amorphous InGaZnO4, Ga atom (neighbours O at 1.88, 1.90, 1.96 and 2.00 Å; H at 1.68 Å; nearest metal In at 2.95 Å; 1.68 Å from the defect) at an O vacancy holding two H (charge +2; as one H on metal and a hydroxyl; the missing O was bonded to 2 In, 1 Ga and 1 Zn; nearest metals Ga at 2.0 Å, In at 2.2 Å, Zn at 2.5 Å, In at 2.5 Å and Zn at 3.2 Å)
functional: HSE06 ΔSCF on r2SCAN geometries
remark: not checked against measurements; a learned potential made the glass; without the cell's charged background, about 0.2 eV higher per unit of positive charge
core-level Ga 2p binding-energy shift (relative to its element's mean in the defect-free film): 0.10 eV

beta-Ga2O3, tungsten replacing gallium (W_Ga), charge +3, on the Ga site with 6 O at 1.94 to 2.07 Å, atom: Ga with 6 O at 1.89 to 2.24 Å, 3.2 Å from the defect
functional: PBEsol ΔSCF on r2SCAN geometries
remark: such values missed their lab check, which had only other elements
core-level Ga 2p binding-energy shift (relative to the same site in the perfect crystal): 1.35 eV
core-level Ga 2p binding-energy shift (relative to the mean over Ga's sites in the perfect crystal): 1.28 eV